{"compound": "orthorhombic tin(II) sulfide (SnS)", "space_group": "#19", "system": "(001) face, 8.3 Å film", "method": "hybrid DFT (HSE06)", "electron affinity (EA) [eV]": 3.51, "experiment": "SnS (Pnma): electron affinity 3.65 eV (single crystal, 300 K, XPS and IPES)"}
{"compound": "monoclinic CrPd₂Au₆", "space_group": "#12", "system": "(001) face, 6.1 Å film", "method": "TM", "remark": "not the ground state", "net spin moment [μ_B/atom]": 0.43}
{"compound": "orthorhombic HgZn₂Te₃", "space_group": "#44", "system": "(010) face, 19.7 Å film", "method": "HISS+SOC", "calculated band-gap energy [eV]": 1.68}
{"compound": "tetragonal ScVPd₁₄", "space_group": "#123", "method": "DFT (r2SCAN)", "density of electronic states g(E) within roughly 0.4 eV on either side of the Fermi level [states/eV per atom]": 1.070, "near-EF spin polarization [%]": 16.94, "largest single-site spin moment (m_max) [μ_B]": 1.704}
{"compound": "tetragonal ScZrTi₂P₂", "space_group": "#107", "system": "(100) face, 7.3 Å film", "method": "N12", "density of electronic states g(E) within roughly 0.2 eV on either side of the Fermi level [states/eV per atom]": 1.098}
{"compound": "monoclinic Mo₄S₅Se₂Te", "space_group": "#6", "system": "freestanding sheet, 1 layer", "method": "HSE06+D3", "cleavage energy [J/m²]": 0.34}
{"compound": "monoclinic VPdTe₄", "space_group": "#8", "system": "freestanding sheet, 1 layer", "method": "MS0", "net spin moment [μ_B/atom]": 0.19}
{"compound": "monoclinic Zn₃Ta₂O₈", "space_group": "#15", "system": "Ga_{Zn} (site 2 of 2), 1 in 6", "method": "DFT (r2SCAN)", "unit cell dimension a [Å]": 8.850, "b-axis length [Å]": 8.434, "unit-cell parameter c [Å]": 9.531, "doped-site bond distance d_avg, averaged over the 4 nearest neighbours [Å]": 1.890, "change in average atomic volume [%]": 0.419}